{"compound": "glassy Ga2O3", "system": "O atom (bonded to 4 Ga; 2.74 Å from the defect) at an O vacancy holding two H (charge +2; as one H on metal and a hydroxyl; the missing O was bonded to 3 Ga; nearest metals Ga at 1.8 Å, Ga at 1.9 Å, Ga at 2.2 Å, Ga at 2.8 Å and Ga at 2.9 Å)", "method": "LAK on r²SCAN geometries", "remark": "such values missed their lab check; a learned potential made the glass", "quadrupole coupling C_Q of ¹⁷O [MHz]": 3.50}
{"compound": "amorphous In-Zn mixed oxide with a molar In-to-Zn ratio of 2:1", "system": "O atom (bonded to 2 In and 1 Zn; 3.29 Å from the defect) at an O vacancy holding one H (charge +1; as H on metal; the missing O was bonded to 3 In; nearest metals In at 1.8 Å, In at 2.1 Å, In at 3.5 Å, In at 3.6 Å and In at 3.6 Å)", "method": "HSE06 on r²SCAN geometries", "remark": "such values missed their lab check; a learned potential made the glass; includes a lasting rearrangement of the glass", "quadrupole coupling C_Q of ¹⁷O [MHz]": 5.33}